Computed values

Sc4GeCAs in I4mm
functional: r2SCAN
occupation n_3d per Sc atom: 1.8
normalized first moment of the occupied Sc 3d projected density of states about EF: -2.80 eV
occupation n_4s per Ge atom: 1.5
normalized first moment of the occupied Ge 4s projected density of states about EF: -8.80 eV
occupation n_4p per Ge atom: 3.5
normalized first moment of the occupied Ge 4p projected density of states about EF: -2.44 eV

LiAgSr2Br6 in R3
functional: r2SCAN+rVV10
electron density-of-states effective mass: 0.37 m_0
effective density of states in the conduction band at 300 K: 5.7e+18 cm⁻³
energy difference between the first and second conduction bands: 1.69 eV
effective hole mass: 3.5 m_0
m*_DOS,h: 9.0 m_0
effective density of states at the valence band edge at 300 K: 6.8e+20 cm⁻³

trigonal MnTlIO6 in P312
functional: r2SCAN
average Tl Bader charge: 0.90 e
average Mn Bader charge: 1.98 e
average I Bader charge: 3.56 e
average O Bader charge: -1.07 e

trigonal SrTiAs2O8 in P-3
functional: r2SCAN
Vzz(Sr): -0.44 ×10²¹ V/m²
asymmetry parameter of the electric field gradient at Sr: 0.00
abs(CQ) for Sr: 3.24 MHz
highest Sr NQR frequency: 0.539 MHz
Vzz(Ti): -1.49 ×10²¹ V/m²
asymmetry parameter of the electric field gradient at Ti: 0.00

trigonal Sr2O2H2BrCl in P3m1
functional: r2SCAN shifted to the HSE06 gap
static refractive index n(0): 1.67
ε_inf: 2.80
n at 589 nm: 1.69
Δn(λ → ∞): 0.003
Δn at 589 nm: 0.001
V-number: 46

rhombohedral Co4MgO8 in R3m
functional: r2SCAN+U
AFM–PM transition temperature TN: 87 K
mean-field critical temperature: 132 K
Weiss temperature θW: -43 K
spin-wave bandwidth: 80 meV
highest magnon speed: 8.8 km s⁻¹

Rh2AgZn9 in P4/mmm
functional: r2SCAN
real part of the relative permittivity at 633 nm: -10
imaginary part of the dielectric function at 633 nm: 13

La4Ni2Rh in Fdd2
functional: r2SCAN
density of states at the Fermi energy: 0.94 per eV per atom